Simulation summary

Compound, Symmetry, System, Method, Remark, Result
Pb on W's site in free-standing monolayer 2H-WSe2, -, -, rev-vdW-DF2, such values missed their lab check, (0/+) level relative to the valence band maximum -0.03 eV; (0/+) level's depth below the conduction band minimum 1.63 eV; vacuum-referenced (+1/0) charge transition level -5.34 eV; (-/0) level relative to the valence band maximum 0.83 eV; (-/0) level's depth below the conduction band minimum 0.77 eV; vacuum-referenced (0/-1) charge transition level -4.48 eV
wurtzite GaN, No. 186, "As_{N}-Ga_{i} complex, lowest-energy configuration for each charge state", DD-r2SCAN, not checked against measurements, "(+/3+) level relative to the valence band maximum 2.25 eV; pressure coefficient of the (+3/+1) transition level relative to the valence band maximum 20 meV/GPa; d(EC − ET)/dp, +3/+1 level 18 meV/GPa"
wurtzite AlN, P63mc, "Os on Al's site, net spin 2 μB at charge -1 and 3 μB at charge -2", DD-r2SCAN, -, (2-/-) level relative to the valence band maximum 4.94 eV; (2-/-) level's depth below the conduction band minimum 1.70 eV
"extra Pb atom in organosilicate glass (SiCOH), CH2 bridge fraction 25%", -, "energetically preferred site of each cell, arithmetic mean over cells", HSE06 on r2SCAN geometries, not checked against measurements; the glass is a bond-switching model, (+/2+) level relative to the valence band maximum 2.09 eV; (0/+) level relative to the valence band maximum 3.15 eV
4H-CSi, -, "S_{C}-C_{i} complex, at the k site of the C sublattice, magnetization 1 μB (charge state +3) and 0 μB (charge state +2), metastable geometry in charge state +2", HISS, the pair isn't bound at some charges; this method missed its lab check, (2+/3+) level relative to the valence band maximum 1.02 eV; (2+/3+) level's depth below the conduction band minimum 2.66 eV
Al2MgO4 spinel, -, W_{i} center, DD-RSH-CAM, "a lower state may be missing; spin-orbit coupling matters here, and is left out; less sure for a partly filled d or f shell; the host's gap may be too wide; this method missed its lab check", (3+/4+) level relative to the valence band maximum 3.82 eV; (3+/4+) level's depth below the conduction band minimum 5.41 eV; (2+/3+) level relative to the valence band maximum 6.30 eV; (2+/3+) level's depth below the conduction band minimum 2.94 eV; (0/2+) level relative to the valence band maximum 7.19 eV; (0/2+) level's depth below the conduction band minimum 2.04 eV
ZB AsGa, -, "Si_{As}-V_{As} complex, lowest-energy configuration for each charge state", HSE06, -, "(0/2+) level relative to the valence band maximum 0.33 eV; pressure coefficient of the (+2/0) transition level relative to the valence band maximum -97 meV/GPa; d(EC − ET)/dp, +2/0 level 214 meV/GPa"
gallium monophosphide, -, "Tc substituting for Ga, in its lowest form at each charge", HSE06, not checked against measurements, "(0/+) level relative to the valence band maximum 0.25 eV; pressure coefficient of the (+1/0) transition level relative to the valence band maximum -15 meV/GPa; d(EC − ET)/dp, +1/0 level -5 meV/GPa"